Computed values

Task: estimate the PBEsol result for a 2D sheet of ordered SnSe0.5Te0.5 (biaxially strained in plane by +1.2%).
Answer: IP 4.11 eV

Task: estimate the r²SCAN result for a 2D sheet of Sb2SeS2 (biaxially strained in plane by +1.5%).
Answer: IP 5.48 eV

Task: estimate the optB88-vdW result for a 2D sheet of potassium oxide (K2O) (lattice parameters set to Tl2O values).
Answer: IP 0.72 eV

Task: estimate the r2SCAN+D3(BJ) result for a 2D sheet of SnInBiTe4 (uniaxial strain εxx = +3%, x ∥ shortest lattice vector) (remark: doubtful).
Answer: IP 4.94 eV

Task: estimate the r²SCAN result for a 2D sheet of SnMoS4 (biaxially strained in plane by +0.8%).
Answer: IP 6.05 eV

Task: estimate the r²SCAN result for a 2D sheet of GeBiGaTe4 (remark: doubtful).
Answer: IP 4.83 eV

Task: estimate the PBEsol result for a sheet of ScGeBiTe4 (+1% biaxial strain in its plane) (remark: doubtful).
Answer: IP 5.74 eV

Task: estimate the PBEsol result for a 2D sheet of CdPb5O6 (lattice parameters set to CdSn5O6 values) (remark: doubtful).
Answer: IP 4.70 eV

Q: What does TASK give for a 2D sheet of SnInSbTe4 (remark: doubtful)?
A: The IP is 5.22 eV.

Task: estimate the LDA result for a 2D sheet of ordered GeSe0.5Te0.5 (remark: doubtful).
Answer: IP 4.31 eV

Task: estimate the HSEsol result for a 2D sheet of GaB3N2P2 (in-plane uniaxial ε = -1%, ⊥ shortest lattice translation) (remark: doubtful).
Answer: IP 5.86 eV

Task: estimate the PBEsol result for a 2D sheet of ordered BiOCl0.5Br0.5 (biaxially strained in plane by -2%) (remark: doubtful).
Answer: IP 7.15 eV

Q: What does PBEsol give for a sheet of SnMgSSe (+2.25% biaxial strain in its plane) (remark: doubtful)?
A: The IP is 5.73 eV.

Q: What does PBEsol give for a 2D sheet of HfSn2S6 (biaxially strained in plane by +2.4%)?
A: The IP is 6.73 eV.

Task: estimate the PBEsol result for a sheet of ZnCl2 (+1.5% biaxial strain in its plane).
Answer: IP 7.82 eV

Q: What does mTASK give for a 2D sheet of ordered W0.5Mo0.5S1.5Se0.5 (in-plane uniaxial ε = +1%, ⊥ shortest lattice translation) (remark: doubtful)?
A: The IP is 5.88 eV.